First-principles data

[r2SCAN+rVV10] K2LiVP2 (space group Ibam): net spin moment = 0.00 μB/atom
[DFT-PBE] F5 I1 Pb3 (space group Cm): net spin moment = 0.00 μB/atom
[r2SCAN+rVV10] Cu1 Gd2 K1 Se4 (space group Cmcm): net spin moment = 0.00 μB/atom
[DFT (r2SCAN)] C4 N3 Tl1 (space group P-1): net spin moment = 0.00 μB/atom
[DFT (r2SCAN)] Hf1 Nb2 O9 Sr3 (space group C2/c): net spin moment = 0.00 μB/atom
[hybrid DFT (HSE06)] La1 O4 Ta1 (space group C2/c): net spin moment = 0.00 μB/atom
[DFT (r2SCAN)] F4 Hf2 Lu1 Na1 O4 (space group I-42m): net spin moment = 0.00 μB/atom
[r2SCAN+D4] Cl1 Rh1 S1 (space group P6₃mc): net spin moment = 0.00 μB/atom